Ta₂NbIr in P4₂/mmc, No. 131, neutral Nb on the Ir site (Nb_Ir), 32 atoms per supercell | r2SCAN+SOC | average DOS within approximately ±0.4 eV of the Fermi level: 0.591 states/eV per atom
Ca₂PtPd₃Ga₄ in C222, No. 21 | DFT-PBEsol | average DOS within approximately ±0.4 eV of the Fermi level: 0.450 states/eV per atom